Simulation summary

formula, symmetry, case, functional, remark, ΔHf [eV atom⁻¹]
W(Te0.25Se0.75)2, P63/mmc, random solid solution, r2SCAN+rVV10, -, -0.5
chalcopyrite BCuSe2, I-42d, -, r2SCAN, -, -0.2
Ge2Mo, Pnma, -, r2SCAN, -, -0.1
Zn0.943Pb0.057Te, F-43m, random solid solution, r2SCAN+rVV10, -, -0.5
In0.75Bi0.25N, P63mc, random solid solution, r2SCAN, "The cell didn't keep the structure that is given, since its atoms moved up to 1.4 Å from their sites, so its values are those of a distorted form", 0.2
Zr3Ge0.25As0.75, P42/n, random solid solution, r2SCAN, -, -0.8
Be0.933V0.067Te, F-43m, random alloy, r2SCAN, -, -0.4
Ac2Br8Cd, C2/m, -, r2SCAN+rVV10, -, -2.0
Cu0.492Au0.508, Fm-3m, random solid solution, r2SCAN, -, 0.0
Ba2CoO4, Pnma, -, r2SCAN+U, -, -2.3
I4LiMn, P2/m, -, r2SCAN+U+rVV10, -, -0.8
Zr2InN0.75C0.25, P63/mmc, random solid solution, r2SCAN, -, -1.1
BaPdS2, Cmcm, -, r2SCAN+rVV10, -, -1.4
MgTe0.25Se0.75, P63mc, random alloy, r2SCAN+rVV10, -, -1.3
LaSc0.5Rh0.5O3, Pnma, random solid solution, r2SCAN, -, -3.1
BiTi, P4/nmm, -, r2SCAN+rVV10, -, -0.2
Mg0.625Zn0.375SiN2, Pna21, random solid solution, r2SCAN, -, -1.2
BBa3O3P, P63/mmc, -, r2SCAN, -, -2.5
Sr2.667Ca0.333SiO, Pnma, random solid solution, r2SCAN+rVV10, -, -1.5
ThP2O6F2, P-3m1, -, r2SCAN+rVV10, -, -3.1
Ba5V1.25Cr3.75O14, C2/m, random solid solution, r2SCAN+U, "The cell didn't keep the structure that is given, since the atoms of one kind of site moved 0.09 Å together, so its values are those of a distorted form", -2.8
Br4IMn, C2/c, -, r2SCAN+U+rVV10, -, -0.6
AgO14P4V2, P-1, -, r2SCAN, -, -2.3
O3RuSr, I4/mcm, -, r2SCAN, -, -2.0